DFT-PBEsol predicts that Fe5Pt4Ni (P4/mmm, tetragonal) has an atomic volume of 12.9 Å³ per atom.
DFT-PBEsol predicts that Au2CuAsO4 (P1) has an atomic volume of 14.5 Å³ per atom.
DFT-PBEsol gives Cr2TaMoC4 (Pmm2, orthorhombic) (-1.5% uniaxial strain parallel to [010]) an atomic volume of 9.4 Å³ per atom.
DFT (r2SCAN) gives Pt2Al (Pmma) an atomic volume of 14.6 Å³ per atom.
hybrid DFT (HSE06) gives InAl3N3Sb (Cm, monoclinic) an atomic volume of 16.1 Å³ per atom.
HISS predicts that Y3PdNiCuSi3 (P-6, hexagonal) ((0001) plane strained biaxially by -2.4%) has an atomic volume of 17.1 Å³ per atom.
DFT (r2SCAN) predicts that Fe5CoNi (Cm, monoclinic) ((100) plane strained biaxially by -1.5%) has an atomic volume of 11.4 Å³ per atom.
hybrid DFT (HSE06) gives Ca2TiO4 (P4122) (+1.5% uniaxial strain along [001]) an atomic volume of 13.6 Å³ per atom.
DFT (r2SCAN) predicts that SnGe3Se3Te (Amm2, orthorhombic) has an atomic volume of 25.2 Å³ per atom.
DFT-PBEsol predicts that Zr5S4 (I4/m, tetragonal) (at p = 20 GPa) has an atomic volume of 16.8 Å³ per atom.
hybrid DFT (HSE06) predicts that RbKOsO2F4 (Cm, monoclinic) (at p = 8 GPa) has an atomic volume of 13.7 Å³ per atom.
HSE06+D3(BJ) predicts that Ag2SnCl6 (R-3) has an atomic volume of 23.6 Å³ per atom.